Computed values

* water attack on the SiN_x model cluster Si(NHSiH<sub>3</sub>)(NH<sub>2</sub>)<sub>2</sub>-NH<sub>2</sub> in the aqueous phase with rupture of the Si–N bond, 3 further explicit waters, in pure water, associative path: PBE0-D3(BJ)/SMD//B3LYP-D4 (remark: this method missed its lab check) Gibbs energy of the second intermediate relative to the separated reactants (adduct, 25 °C) -9.6 kJ/mol, Gibbs energy of the second transition state relative to the separated reactants (Si-N breaks, 25 °C) -3.1 kJ/mol
* the aqueous cleavage of the Si-N bond of Si(NHSiH3)(NH2)2-NH2 (a cluster model of silicon nitride) by H3PO4, 3 further explicit waters, etchant at 1 mol/L, associative path: ωB97M-V/C-PCM//B3LYP-D4 (remark: this method missed its lab check) Gibbs energy of the second intermediate relative to the separated reactants (adduct, 25 °C) -6.6 kJ/mol, Gibbs energy of the third intermediate relative to the separated reactants (adduct, 25 °C) -40.2 kJ/mol
* the aqueous cleavage of the Si-F bond of Si(OSiH3)3-F (a cluster model of fluorinated SiO2) by water (helped by H3PO4), 3 further explicit waters, etchant at 1 mol/L, associative path: LC-ωPBE-D3(BJ)/SMD//B3LYP-D4 (remark: this method missed its lab check) Gibbs energy of the second intermediate relative to the separated reactants (adduct, 25 °C) 50.4 kJ/mol
* aqueous cleavage of the Si-O bond of Si-OH at a corner of the cage Si4O6, whose other corners bear H (a cluster model of SiO2) by water (helped by H3PO4), 3 further explicit waters, etchant at 1 mol/L, associative path: LC-ωPBE-D3(BJ)/SMD//B3LYP-D4 (remark: this method missed its lab check; a structure keeps a stray imaginary mode) Gibbs energy of the second intermediate relative to the separated reactants (adduct, 25 °C) 52.0 kJ/mol
* breaking of the Si–O bond in the SiO<sub>2</sub> model compound Si(OH)<sub>3</sub>-OSiH<sub>3</sub> by HF combined with H<sub>3</sub>PO<sub>4</sub> under aqueous conditions, 3 further explicit waters, etchant at 1 mol/L, its parts already together, associative path: PBE0-D3(BJ)/SMD//B3LYP-D4 (remark: this method missed its lab check) Gibbs energy of the second intermediate relative to the separated reactants (adduct, 25 °C) 29.5 kJ/mol
* Ge–O bond rupture in GeH<sub>3</sub>-OH on reaction with HF in aqueous medium, 3 further explicit waters, etchant at 1 mol/L, associative path: ωB97M-V/C-PCM//B3LYP-D4 (remark: this method missed its lab check) Gibbs energy of the second intermediate relative to the separated reactants (adduct, 25 °C) 1.9 kJ/mol, Gibbs energy of the product complex relative to the separated reactants (25 °C) 18.3 kJ/mol